Computed values

DFT (PBE) gives a neutral Te antisite on the W site (Te_W) (next to 6 S) in ordered WS1.5Te0.5 [P3m1] (24-atom cell, from the pure elements) (remark: doubtful: it includes the strain energy of another functional's geometry) a formation energy of 5.9 eV.
DFT (r2SCAN) gives a neutral Si vacancy (site 1 of 3) in MoSi3C4 [P3m1] (32-atom cell, from the pure elements) (remark: doubtful: it includes the strain energy of another functional's geometry) a formation energy of 5.1 eV.